Computed values

| Crystal | System | Functional | Remark | ¹⁷O quadrupole coupling constant (C_Q) [MHz] |
|---|---|---|---|---|
| non-crystalline InGaZnO4 | O atom (bonded to 2 In, 1 Ga and 1 Zn; 2.98 Å from the defect) at interstitial H (charge -1; as H on metal; nearest metals Zn at 1.7 Å, In at 2.1 Å, Zn at 2.9 Å, Ga at 3.0 Å and In at 3.2 Å) | HSE06 on r²SCAN geometries | such values missed their lab check; a learned potential made the glass; usually not the lowest form at this charge; includes a lasting rearrangement of the glass | -3.28 |